aqueous cleavage of the Si-O bond of Si(OH)2-O in the ring Si(OH)2O(Si(OH)2O)3 (a cluster model of SiO2) by HF with H3O⁺, 3 more waters included explicitly, 1 mol dm⁻³ etchant with its components already associated, proceeds associatively | LC-ωPBE-D3(BJ)/SMD//B3LYP-D4 (remark: this method missed its lab check) | ΔG(separated reactants → product complex) at 25 °C: -1.6 kJ mol⁻¹
isolated neutral Ne–Re diatomic system, most stable electronic state found, E = 0 for the dissociated atoms | scalar-relativistic Hartree-Fock (remark: not checked against measurements) | energy relative to the separated atoms at R = 0.6 Å: 598.0 eV | energy relative to the separated atoms at R = 0.7 Å: 338.7 eV | energy relative to the separated atoms at R = 0.8 Å: 202.4 eV